[r2SCAN] NbNiSi2 (space group P4/nmm) (remark: the magnetic order is undecided): highest magnetic moment on any atom = 0.43 μ_B, saturation magnetization = 0.00 T, spin polarization ratio at the Fermi energy (absolute value) = 0.00 %, energetic preference for ferromagnetism over the lowest-lying alternative ordering = -2 meV per magnetic atom
[r2SCAN] Ni3RhZn4 (space group Pmmm, no. 47), (110) slab, nonmagnetic calculation: E_surf = 2.01 J/m^2
[PBEsol] Y2Ni3Ir (space group R-3m, no. 166): ΔHf = -0.56 eV per atom
[r2SCAN] Tc2Co (space group Cmcm, no. 63), (010) slab: vacuum work function = 4.13 eV